Computed values

DFT (PBEsol) gives NiCoFe3 (Cmcm, orthorhombic) an E_form of 0.04 eV atom⁻¹. PBEsol+DMFT gives Ti3ScN4 (Pm-3m, cubic) (on the lattice of ScHf3N4) a largest long-lived d-shell local moment in the paramagnetic state of 0.143 μ_B, a maximum short-time (τ = 0) d-shell moment of 1.418 μ_B and a mass enhancement m*/m of 1.242. PET-OMAD-S (machine-learned potential) predicts that InNaO2 (R-3m, rhombohedral) has a C44 of 42.20 GPa, a Poisson's ratio from the Hill-averaged bulk and shear moduli of 0.247, a longitudinal sound velocity vl (polycrystalline) of 5.475 km/s, a transverse sound velocity vt of the polycrystalline aggregate of 3.174 km/s and a θD from the mean sound velocity of 452.2 K. r2SCAN meta-GGA gives half-Heusler TiCoSb (F-43m) (+0.8% biaxial strain in the (001) plane) a volume of 16.9 Å³/atom. r2SCAN meta-GGA gives AlIn3P4 (Pm, monoclinic) a lowest q = 0 optical phonon frequency ν_opt (minus sign if imaginary) of 55.67 cm-1. M06-SX gives CsVSe3 (C2221) a computed band gap of 0.00 eV. r2SCAN meta-GGA gives SrY3Si4 (Cm) an average DOS within approximately ±0.4 eV of the Fermi level of 0.522 states/eV per atom and an energy relative to the composition-weighted average of YSi and SrSi in their Cmcm forms of 73.29 meV/atom. DFT (PBEsol) predicts that Pt3AuInSn (P3m1) has an average DOS within approximately ±0.2 eV of the Fermi level of 0.414 states/eV per atom, a polarization-averaged intraband plasma energy of 6.447 eV, a free-carrier plasma energy in the ab plane of 6.920 eV, a Drude plasma energy ħω_p along the c axis of 5.379 eV, a ρ × λ (directional average) of 9.936 10⁻¹⁶ Ω m² and an in-plane ρ0 × λ (⊥ c) of 9.044 10⁻¹⁶ Ω m².